Task: estimate the PBEsol ΔSCF on r²SCAN+rVV10 geometries result for a surface Ru atom (bonded to 6 Al and 4 Ru, and to C of the adsorbate; 0.1 Å above the adsorbate-free surface's top heavy atom; one of 2 alike) beside intact adsorbed CF2 on bare RuAl(110) (coverage 1.00 per nm²) (remark: its lab check passed, but had no case like this; at best metastable, as a reacted form is lower).
Answer: Ru 3d5/2 binding energy shift relative to the substrate peak 0.24 eV

Q: What does PBEsol ΔSCF on r²SCAN+rVV10 geometries give for a Ru atom (in C8H10O2Ru; bonded to 6 C, and to N of the surface) of the adsorbed product of the step Ru(dmbd)(CO)3 → Ru(dmbd)(CO)2* + CO (dmbd = 2,3-dimethylbutadiene) on (0001) surface of β-Si3N4 with NH2 and NH coverages of 6.0 and 6.0 nm⁻² (coverage 0.67 per nm²) (remark: not checked against measurements; the product may have lower forms; less sure for a transition metal in a compound)?
A: The core-level Ru 3d5/2 binding-energy shift (relative to Ru bonded to 7 C in gaseous Ru(dmbd)(CO)3) is -2.41 eV.

Q: What does r²SCAN ΔSCF on r²SCAN+rVV10 geometries give for a Ru atom (in O3Ru; bonded to 3 O, and to Si of the surface) of reacted RuO4 (split into O2Ru (on Si) and 2 × O (on Si)) on Si(100)-(2×1) with every dimer capped by one OH and one H, the OH groups aligned on one side of the row (coverage 0.85 per nm²) (remark: not checked against measurements; other products may be lower; less sure, as electrons probably drifted into a level that the hole pulls down; less sure for a transition metal in a compound)?
A: The Ru 3d5/2 binding energy shift relative to Ru bonded to 4 O in gas-phase RuO4 is -11.84 eV and the final-state component ΔE_final of the Ru 3d5/2 shift from Ru bonded to 4 O in RuO4 gas is -3.23 eV.